Calculated properties

Task: estimate the ωB97M-V//r2SCAN+rVV10 result for the reaction O-H* + Hf(NMe2)4 → O-Hf(NMe2)3* + HNMe2 (first ligand exchange) on 4H-SiC(0001), with one OH on each top Si atom (0.98 nm² simulation cell) (remark: r2SCAN+rVV10 missed its lab check on barriers; a barrierless path may exist; a lower path may exist; on the hexagonally stacked one of this polytype's two terraces).
Answer: activation barrier relative to the adsorbed state 0.21 eV and ETS − E(separated reactants) -0.71 eV

Task: estimate the r2SCAN meta-GGA result for an O atom (neighbours Ga at 1.84 Å (which has 4 O), Ga at 1.90 Å (5 O), Ga at 1.91 Å (5 O); 3.94 Å from the defect) at an O vacancy holding two H (charge 0; as two H on metals; the missing O was bonded to 3 Ga; nearest metals Ga at 1.7 Å, Ga at 1.9 Å, Ga at 2.1 Å, Ga at 2.9 Å and Ga at 3.2 Å) in amorphous Ga2O3 (a-Ga2O3) (remark: such values missed their lab check; a learned potential made the glass).
Answer: ¹⁷O QCC (C_Q) 5.90 MHz and EFG asymmetry parameter η 0.76

Task: estimate the DFT (PBEsol) result for wz-Al0.75Sc0.25N with a cation-site Ga concentration of 8.33% (zero pressure, single Al32Sc12Ga4N48 SQS realization, lowest switching path found with all atoms free to move independently, 48 f.u.) (remark: not checked against measurements).
Answer: ferroelectric switching barrier 71.5 meV per formula unit

Q: What does r2SCAN meta-GGA give for Cl in place of an interfacial Al atom in the Al3Sc(111)/Ru(0001) coincidence cell (most stable site, one solute atom per 0.87 nm², matched at 3:13 surface cells, rotated by 16.1°, Ru strained by 2.7% and 2.7%) (remark: an idealized interface, with no sites tried inside the Ru; the two sides sheared, so it depends on the coverage)?
A: The r_min(Cl–Ru) measured from the solute is 2.54 Å, the r_min(Cl–Sc) measured from the solute is 2.61 Å, the r_min(Cl–Al) measured from the solute is 2.86 Å, the net atomic charge of the Cl solute (Bader) is -0.91 e and the Voronoi polyhedral volume of the Cl solute atom is 17.6 Å³.

Task: estimate the scalar-relativistic r2SCAN result for an isolated neutral K–Pb atom pair (lowest-energy spin-unrestricted solution found).
Answer: ⟨S²⟩(R = 0.7 Å) 3.76, ⟨S²⟩(R = 0.8 Å) 3.76, ⟨S²⟩(R = 0.9 Å) 0.76, ⟨S²⟩(R = 1 Å) 0.76, ⟨S²⟩(R = 1.1 Å) 0.76 and ⟨S²⟩(R = 1.2 Å) 0.76

Task: estimate the r2SCAN meta-GGA result for an O atom (bonded to 3 In and 1 Ga; 3.06 Å from the defect) at an O vacancy holding one H (charge -1; as H on metal; the missing O was bonded to 1 In and 2 Ga; nearest metals Ga at 1.7 Å, Ga at 1.9 Å, In at 2.0 Å, In at 3.2 Å and Ga at 3.2 Å) in In-Ga-O in the amorphous phase (In:Ga at. ratio 3:1) (remark: such values missed their lab check; a learned potential made the glass; it may ionize in a larger cell; metals trap two of the electrons, and in HSE06 such forms are almost never as stable as charge +1).
Answer: ¹⁷O QCC (C_Q) 2.99 MHz and EFG asymmetry parameter η 0.32

Task: estimate the transition-state theory on optB88-vdW//r2SCAN+rVV10 result for the reaction O-[C4H12NSi]* + AlMe2(OiPr) → O-AlMe(OiPr)* + [C4H12NSi]Me (AlMe2(OiPr) = isopropoxodimethylaluminium) at a full inhibitor layer of bis(dimethylamino)dimethylsilane (bound by SiMe2(NMe2)2 + H* → SiC4H12N* + C2H7N; 1.8 per nm²) on OH-terminated amorphous Al2O3 (7.2 OH nm⁻²) (1.11 nm² surface unit cell, gas-phase pressure of 10 Pa) (remark: not checked against measurements; one patch of a glass that a learned potential made; the slab has a lower form; with estimated vibrations).
Answer: log10(net TOF / s⁻¹) at 150 °C, without competing reactions -19.3, log10(net TOF / s⁻¹) at 250 °C, without competing reactions -13.1 and log10(net TOF / s⁻¹) at 350 °C, without competing reactions -10.2

Q: What does r2SCAN meta-GGA give for tetragonal (P42/nmc) Hf0.5Zr0.5O2 doped with 12.5 at.% Sn (cation basis) (zero external stress, random alloy modelled by one Hf14Zr14Sn4O64 SQS) (remark: not checked against measurements)?
A: The shortest lattice parameter of the pseudocubic cell is 5.085 Å, the bpc (apc ≤ bpc ≤ cpc) is 5.086 Å and the longest cell edge in the pseudocubic setting is 5.269 Å.

Q: What does HSE06 ΔSCF on r2SCAN geometries give for an O atom (neighbours Ga at 1.84 Å (which has 4 O), Zn at 2.14 Å (6 O), In at 2.27 Å (5 O), In at 2.31 Å (6 O); 3.29 Å from the defect) at an O vacancy (charge +2; the missing O was bonded to 2 In, 1 Ga and 1 Zn; nearest metals Zn at 2.5 Å, In at 2.8 Å, Ga at 2.8 Å, In at 3.3 Å and In at 3.5 Å) in amorphous In-Ga-Zn oxide (In:Ga:Zn = 3:2:1) (remark: not checked against measurements; a learned potential made the glass; includes a lasting rearrangement of the glass; without the cell's charged background, about 0.2 eV higher per unit of positive charge)?
A: The oxygen 1s core-level binding energy minus its mean value in the film without defects is 0.22 eV.

Q: What does HSE06 on r2SCAN geometries give for a Zn atom (bonded to 4 O; to 5 O without the defect; 2.21 Å from the defect) at an O vacancy holding two H (charge +2; as one H on metal and a hydroxyl; the missing O was bonded to 1 Ga and 3 Zn; nearest metals Ga at 1.7 Å, Zn at 2.1 Å, Zn at 2.2 Å, Zn at 2.7 Å and Ga at 3.0 Å) in amorphous indium gallium zinc oxide with an atomic ratio of In:Ga:Zn = 1:3:2 (remark: such values missed their lab check; a learned potential made the glass; includes a lasting rearrangement of the glass; the sign means little, as η is near 1)?
A: The ⁶⁷Zn quadrupolar coupling constant C_Q is 25.5 MHz.

Task: estimate the r2SCAN meta-GGA result for the prismatic stacking fault (PSF) on the (11-20) plane of indium mononitride (P63mc) (fault vector 1/2[1-101]).
Answer: normal displacement across the fault (positive for expansion) 0.224 Å

Task: estimate the scalar-relativistic Hartree-Fock result for an isolated neutral Rh–Pd atom pair (collision: head-on, energy: CM frame, electronic state: lowest found) (remark: not checked against measurements).
Answer: minimum internuclear distance at a collision energy of 3000 eV 0.4984 Å

Q: What does r2SCAN+rVV10 give for a 6-atom Ru cluster on bare monoclinic ZrO2(-111) (unreacted with the surface) (remark: this method missed its lab check; the program warned about an electronic state; the flat form isn't level)?
A: The energy of the heaped or upright form less the flat-lying form is -1.58 eV.

Task: estimate the HSE06 ΔSCF on r2SCAN+rVV10 geometries result for a C atom (bonded to 3 H and C; one of 3 alike) of gaseous triethoxoantimony (Sb(OEt)3) (isolated molecular species) (remark: its lab check passed, but lacked some of these elements).
Answer: vacuum-referenced C 1s core-level binding energy calibrated against one experimental peak 290.44 eV and ΔEB(C 1s) relative to C bound to 4 H in CH4(g) -0.40 eV

Q: What does rev-vdW-DF2//PBE0-D3(BJ) give for the gas-phase reaction Ti(CH3)2Cp2 → TiCp2 + C2H6 (remark: the same calculation in ωB97M-V missed its lab check on main-group barriers; the products need a change of spin)?
A: The single-step activation enthalpy at 298 K is 145.4 kJ/mol.

Q: What does r2SCAN+rVV10 give for free-standing monolayer 1H-MoS2 with one Nb_Mo substitutional defect and one adsorbed Rh atom (at the relaxed adatom position) (remark: this method missed its lab check)?
A: The normal distance to the central plane of the 2D layer is 2.81 Å.

Task: estimate the transition-state theory on optB88-vdW//r2SCAN+rVV10 result for the reaction Mo(NtBu)2(NMe2)2 → Mo(NtBu)(NMe2)2* + NtBu* (Mo(NtBu)2(NMe2)2 = bis(tert-butylimido)bis(dimethylamido)molybdenum) at a full inhibitor layer of acetic acid (bound by AcOH → C2H3O2* + ½ H2; 7.4 per nm²) on clean W(110) (1.48 nm² surface unit cell, gas-phase pressure of 10 Pa) (remark: not checked against measurements; a surface atom is drawn up, over an unknown barrier; from a constrained structure, not a true saddle; with estimated vibrations).
Answer: base-10 logarithm of the unimolecular rate constant from the adsorbed state in s⁻¹ at 250 °C -67.2

Q: What does r2SCAN meta-GGA give for an In atom (neighbours O at 2.03, 2.13, 2.23 and 2.26 Å; nearest metal Zn at 2.82 Å; 2.15 Å from the defect) with the most spin in its sphere at an O vacancy (charge +1; the missing O was bonded to 1 In, 1 Ga and 1 Zn; nearest metals In at 2.1 Å, Ga at 2.2 Å, Zn at 2.4 Å, Zn at 3.2 Å and Ga at 3.2 Å) in amorphous indium gallium zinc oxide with an atomic ratio of In:Ga:Zn = 1:3:6 (remark: a learned potential made the glass; it may ionize in a larger cell; this form is never the stable one in HSE06)?
A: The spin-up minus spin-down s-electron count in the atomic PAW sphere is 0.142 electrons, the l = 1 projected spin population in the atom's PAW augmentation sphere is 0.083 electrons and the on-site d spin population (PAW sphere) is 0.001 electrons.

Q: What does LAK on r2SCAN geometries give for an In atom (bonded to 5 O; 3.95 Å from the defect) at an O vacancy (charge 0; the missing O was bonded to 1 In, 1 Ga and 1 Zn; nearest metals In at 1.7 Å, Ga at 1.7 Å, Zn at 2.4 Å, Ga at 3.0 Å and Zn at 3.7 Å) in underdense amorphous InGaZnO4 of density 4.75 g/cm³ (remark: such values missed their lab check, which had only other elements; a learned potential made the glass)?
A: The nuclear quadrupole interaction constant C_Q(¹¹⁵In) is 347 MHz.

Q: What does rev-vdW-DF2 on r2SCAN+rVV10 geometries give for lone nickel adatom on suspended monolayer graphene with a subnanometre one-ring pore (six C atoms removed) whose 6 edge atoms are each capped by one fluorine atom (remark: the same calculation in r2SCAN+rVV10 missed its lab check)?
A: The penetration transition-state energy vs. free atom is -0.67 eV and the ΔETS for passing through the sheet (ref. adatom on pristine sheet) is 0.84 eV.

Q: What does r2SCAN+rVV10 give for a single Ru adatom on Cu(100) with Ir in a quarter of its top layer (remark: this method missed its lab check on metal adatoms; the added element's arrangement is assumed; one such structure, met by chance)?
A: The free-atom-referenced adsorption energy once the atom has entered or restructured the surface is -5.287 eV.

Task: estimate the r2SCAN+rVV10 result for a C atom (bonded to 3 H and N; one of 6 alike) of gaseous tris(dimethylamino)(methyl)silane (SiMe(NMe2)3) (isolated molecular species).
Answer: smallest bond length d(C–H) 1.09 Å, longest C–H bond 1.10 Å and interatomic distance between bonded C and N atoms 1.45 Å

Q: What does ωB97X-D3(BJ) give for gaseous SOF2⁺ (doublet, cation of: thionyl fluoride)?
A: The R_S–O is 1.417 Å, the distance from the sulfur centre to a ligand fluorine atom is 1.509 Å, the fluorine–sulfur–fluorine angle is 100 deg and the angle subtended at S by F and O is 114 deg.

Task: estimate the harmonic transition-state theory on r2SCAN+rVV10//rev-vdW-DF2 result for SiCl(CH3)3(ads) → SiCl(CH3)2(ads) + CH3(ads) on Ru(0001) (remark: the same calculation in rev-vdW-DF2 missed its lab check on barriers; only an estimate, as no saddle converged; further bonds break past the saddle).
Answer: log10 of the forward rate constant in s⁻¹ at 200 °C 3.4, log10 of the forward rate constant in s⁻¹ at 300 °C 4.7, log10 of the forward rate constant in s⁻¹ at 400 °C 5.6, log10 kb (s⁻¹ per site, unit coverages) at 300 °C -5.7 and log₁₀ of the surface reaction probability per collision from the gas phase at 300 °C -3.9

Q: What does r2SCAN meta-GGA give for tetragonal (P42/nmc) HfO2 with B on 6.25% of the cation sites and compensating vacancies on 1.56% of the O sites (stress-free, one quasi-random Hf30B2O63 cell) (remark: the same calculation in r2SCAN+rVV10 missed its lab check; the tetragonal cell is distorted, and is tetragonal only on average)?
A: The total energy relative to the ferroelectric orthorhombic phase (Pca21) is 17.8 meV per formula unit.

Task: estimate the r2SCAN+rVV10 result for WCl6 adsorbed on bare NiSi(010), in the setting Pnma, whose b is the shortest axis (coverage 0.89 per nm², intact) (remark: not checked against measurements; the thin slab distorts; the surface is metastable, as it has a lower form; at best metastable, as a reacted form is lower in r2SCAN+rVV10).
Answer: adsorption energy, defined as E(adsorbate/surface) − E(surface) − E(free adsorbate) -3.53 eV

Q: What does PBEsol + Boltzmann transport with a constant mean free path give for Sn3NiBa (I4mm) (after r2SCAN structural relaxation) (remark: not checked against measurements)?
A: The three-axis-averaged transverse orbital Δρ/ρ(0) at Bℓ = 100 T nm (ℓ the mean free path) is 2.5 %, the three-axis-averaged transverse orbital Δρ/ρ(0) at Bℓ = 1000 T nm (ℓ the mean free path) is 56 %, the orbital magnetoresistance with field parallel to current (average of three axes, B times mean free path = 100 T nm) is 1.6 % and the orbital magnetoresistance with field parallel to current (average of three axes, B times mean free path = 1000 T nm) is 24 %.

Q: What does B2GP-PLYP-D3(BJ)//ωB97X-D3(BJ) give for bond scission in a free Co(CO)2(NO)(NH3) molecule to form Co(CO)2(NH3) and NO (remark: not checked against measurements; spin-contaminated)?
A: The bond dissociation energy (BDE) at 0 K is 2.12 eV.

Q: What does ωB97M-V/SMD//B3LYP-D4 give for the first transition state in the aqueous cleavage of the Si-Br bond of Si(SiH3)3-Br (a cluster model of silicon after a halogen's etch) by HF (1 further explicit water, etchant at 1 mol/L, associative path; at this point: Si-F forms and H transfer)?
A: The Si-Br Wiberg bond order (bond to the leaving group) is 0.56, the q_IAO(central Si) is 0.25 e, the IAO partial charge of the leaving bromine atom is -0.51 e and the Wiberg bond order of the Si–F bond being formed is 0.21.

Q: What does r2SCAN+rVV10 on r2SCAN geometries give for interstitial Cu in amorphous WO3 (ground-state site in each structural model, averaged over models) (remark: not checked against measurements; a learned potential made the glass)?
A: The transition level ε(+1/+2) measured from the VBM is 1.86 eV.

Q: What does scalar-relativistic CCSD(T) give for an isolated neutral Ne–Y atom pair (lowest-energy electronic solution found, vs. two non-interacting atoms) (remark: not checked against measurements)?
A: The interaction potential at an internuclear distance of 2.6 Å is 0.296 eV, the interaction potential at an internuclear distance of 2.8 Å is 0.205 eV, the interaction potential at an internuclear distance of 3 Å is 0.143 eV and the interaction potential at an internuclear distance of 3.25 Å is 0.089 eV.

Q: What does r2SCAN on HSE06 geometries give for the O vacancy in rutile (titanium(IV) oxide) (charge +1, spin 1/2, about Cs symmetry, nucleus: Ti with 6 O at 1.87 to 2.02 Å, 2.82 Å from the atom with the most spin) (remark: hardly checked against measurements for such a metal; the defect's images may have set the spin's place; much of the isotropic part may be the PAW potential's error; its structure isn't quite that of the measured centre; the orbital term is left out, and may be large; in a test radical the isotropic part was over 25% off the all-electron value)?
A: The ⁴⁷Ti isotropic hyperfine coupling constant is 1.83 MHz.